Computed values

Compound & Space group & System & Method & Remark & Result & lab value \\
\hline
Ni$_{2}$PdCoGe$_{2}$Si$_{2}$ & Pm & (1,1) superlattice & PET-OMat-S (machine-learned potential) & - & G$_{H}$ 59.41 GPa; Hill Young's modulus E$_{H}$ 157.6 GPa; highest zone-center phonon frequency of the computed cell 392.8 cm⁻¹; Voigt-Reuss-Hill Poisson ratio ν$_{VRH}$ 0.326; aggregate compressional wave velocity V$_{P}$ 5.565 km/s; S-wave velocity of the polycrystalline material 2.826 km/s & - \\
SbAsS$_{2}$I$_{2}$ & Pmc2$_{1}$ & (2,2) superlattice & PET-OMat-S+D3(BJ) (machine-learned potential) & - & mean atomic volume 27.9 Å^3/atom & - \\
gallium monoarsenide (GaAs) & - & - & WC & - & calculated band gap E$_{g}$ 0.34 eV & band gap = 1.43 eV (sphalerite, at Γ) \\
FeSeS & Pmn2$_{1}$ & - & DFT (PBE) & - & hole effective mass m$_{h}$* harmonically averaged over directions 0.775 mₑ & - \\
RhCo & P4/nmm & (2,2) superlattice & PET-OMat-S (machine-learned potential) & - & mean atomic volume 12.6 Å^3/atom & - \\
indium(II) telluride (InTe) & - & freestanding sheet, untwisted bilayer, Te facing a hollow of the other layer & RPBE+D3(BJ) & doubtful & CBM depth below vacuum 3.89 eV & - \\
TiPbN$_{2}$ & Ima2 & - & DFT (PBEsol) & doubtful: the k-points may have missed a band edge, or a crossing of bands & electron effective mass 0.45 mₑ & - \\
VNbTaC$_{2}$ & R3m & - & DFT (PBE) & - & mean atomic volume 12.1 Å^3/atom & - \\
NbS2 & - & sheet, two layers, turned 180°, S over S & PBE+D3(BJ) & - & density of electronic states g(E) within roughly 0.2 eV on either side of the Fermi level 0.847 states/eV per atom; bilayer binding energy 0.378 J m⁻² & - \\
ordered MnSb$_{0.5}$As$_{0.5}$ & P$\bar{3}$m1 & (2,2) superlattice & DFT (PBEsol) & - & magnetic moment 1.29 μ_B/atom & - \\
BiScO3 & P63/mmc & - & DFT (PBE) & - & electron effective mass 0.32 mₑ & - \\
MgLiNaGeO$_{4}$ & C2/m & (2,2) superlattice & revPBE+D3(BJ) & - & electron effective mass 0.39 mₑ & - \\
VMoSe$_{4}$ & P$\bar{6}$m2 & - & rev-vdW-DF2 & - & calculated band gap E$_{g}$ 0.00 eV & - \\
Pb$_{2}$TlKI$_{6}$ & C2/m & (2,2) superlattice & MS2 & doubtful: it includes the strain energy of another functional's geometry & ΔE$_{f}$ -0.92 eV per atom & - \\
In2AlGaP4 & P-4m2 & 2 + 2 superlattice & DFT (PBE) & - & mean atomic volume 23.6 Å^3/atom & - \\
NiAs-type MoN & P63/mmc & - & PW91 & - & density of electronic states g(E) within roughly 0.4 eV on either side of the Fermi level 0.493 states/eV per atom & - \\
TiHfW$_{2}$O$_{8}$ & Pmmm & (1,1) superlattice & DFT (PBEsol) & doubtful: it includes the strain energy of another functional's geometry & ΔE$_{f}$ -2.53 eV per atom & - \\
VTaHf$_{2}$Li$_{4}$ & Pmm2 & (2,2) superlattice & PET-OMAD-S (machine-learned potential) & - & mean atomic volume 17.8 Å^3/atom & - \\
CoI2 & - & sheet, two layers, parallel, I over I & DFT-LDA & - & WF 4.76 eV & - \\
Pb$_{4}$GeCSn$_{2}$ & P$\bar{4}$m2 & (1,1) superlattice & WC & doubtful: it includes the strain energy of another functional's geometry & ΔE$_{f}$ 0.69 eV per atom & - \\
rock-salt HfN & Fm-3m & - & SevenNet-l3i5 (machine-learned potential) & - & aggregate compressional wave velocity V$_{P}$ 5.517 km/s; S-wave velocity of the polycrystalline material 2.935 km/s; θ$_{D}$ from the mean sound velocity 430.4 K & Debye temperature = 421 K (B1, calorimetric, computed per mole of metal atoms only, low-temperature specific heat) \\
GeSb$_{2}$S$_{4}$ & - & freestanding sheet & DFT-LDA & doubtful & CBM depth below vacuum 5.15 eV & - \\
GaInAsP & Pmm2 & (1,1) superlattice & DFT (PBEsol) & - & mean P–neighbor distance (4 nearest neighbors) 2.470 angstrom & - \\
Ga$_{4}$Ba & I4/mmm & - & PBE+D4 & - & density of electronic states g(E) within roughly 0.4 eV on either side of the Fermi level 0.271 states/eV per atom & - \\